First-principles data

| Crystal | Symmetry | System | Theory | Remark | Highest-frequency Γ mode without LO–TO splitting [cm⁻¹] |
|---|---|---|---|---|---|
| Ag3Sn4 | R-3m, rhombohedral | - | WC | without LO-TO splitting | 185 |
| Lu2CN2O2 | P63/mmc | on the lattice of Y2CN2O2 | r²SCAN | without LO-TO splitting | 2189 |
| ordered Zn0.2Cd0.8Se | R3m, rhombohedral | - | r²SCAN | without LO-TO splitting | 223 |
| AgIn2PSe2 | I-4m2, tetragonal | +1% equibiaxial strain in (001) | HSE06 | without LO-TO splitting | 313 |
| ordered ScSe0.5Te0.5 | R3m, rhombohedral | - | PET-OMat-S (machine-learned potential) | without LO-TO splitting | 217 |
| LaMg2Zn2 | C2/m, monoclinic | - | MACE-MPA-0 (machine-learned potential) | doubtful: it relaxed to a cell whose proportions differ from the given one's by over 8%; without LO-TO splitting | 238 |
| ordered Cd0.4Hg0.2Zn0.4Se | R3m, rhombohedral | - | r²SCAN | without LO-TO splitting | 229 |
| AsGa3Sb2 | P-4m2, tetragonal | - | r²SCAN | without LO-TO splitting | 252 |
| TaZr2CN2 | I4mm | - | PBEsol | without LO-TO splitting | 621 |
| CNbZr2 | Cmcm, orthorhombic | +1% equibiaxial strain in (010) | r²SCAN | without LO-TO splitting | 481 |
| N3Sn2Y | I4/mmm, tetragonal | - | r²SCAN | without LO-TO splitting | 416 |
| AlB3GaN5 | R3m, rhombohedral | +0.75% equibiaxial strain in (0001) | PBEsol | without LO-TO splitting | 1213 |
| AlCTa2 MAX phase | - | -1.2% equibiaxial strain in (10-10) | HSE06 | without LO-TO splitting | 713 |
| Nb3Te2 | I4/mmm, tetragonal | +1% equibiaxial strain in (001) | r2SCAN+D3(BJ) | without LO-TO splitting | 269 |
| Al3LaPt2 | P6/mmm, hexagonal | - | PET-OMAD-S (machine-learned potential) | without LO-TO splitting | 401 |
| AuCuGe2Sr | I-4m2, tetragonal | +2.25% equibiaxial strain in (001) | PET-OMat-S (machine-learned potential) | without LO-TO splitting | 201 |
| B2 rhodium aluminide | - | - | LDA | without LO-TO splitting | 294 |
| CaIrRh3Y | R3m, rhombohedral | - | r²SCAN | without LO-TO splitting | 255 |
| BiO3Sb | Pna21, orthorhombic | uniaxially strained by +1.5% along [100] | r²SCAN | without LO-TO splitting | 668 |
| C4Fe4LaSr3 | I4mm, tetragonal | - | r²SCAN | without LO-TO splitting | 628 |
| Hf3Se4Te2 | P3m1, trigonal | - | rVV10 | without LO-TO splitting | 206 |
| Na2CuSiS2Se2 | Fmm2 | - | PBEsol | without LO-TO splitting | 505 |
| AlLaSSe | Pm, monoclinic | -1.6% equibiaxial strain in (001) | r²SCAN | without LO-TO splitting | 330 |
| Co4ScZn | F-43m, cubic | - | r²SCAN | without LO-TO splitting | 354 |
| ordered In0.4Al0.6As0.8Sb0.2 | Cm, monoclinic | - | r²SCAN | without LO-TO splitting | 351 |
| GeNb2O8Sr | C2/m, monoclinic | -2% equibiaxial strain in (001) | PBEsol | without LO-TO splitting | 897 |
| ordered PbHg0.5Zn1.5Te3 | P3m1, trigonal | - | r²SCAN | without LO-TO splitting | 173 |
| AgF6K | R-3m, rhombohedral | pressure: 4.5 GPa | r²SCAN | without LO-TO splitting | 648 |
| P3Se2TeY6 | C2/m, monoclinic | constrained to the Sc6P3TeSe2 lattice | r²SCAN | without LO-TO splitting | 406 |
| Al2CdSeTe3 | P1, triclinic | uniaxial [010] strain of +3%, laterally clamped | PBEsol | without LO-TO splitting | 338 |
| Ge2SnTe2Ti | P4mm, tetragonal | uniaxially strained by +2.4% along [001] | HSE06 | without LO-TO splitting | 223 |
| AlCuLaSi2 | I-4m2, tetragonal | - | MACE-MPA-0 (machine-learned potential) | without LO-TO splitting | 340 |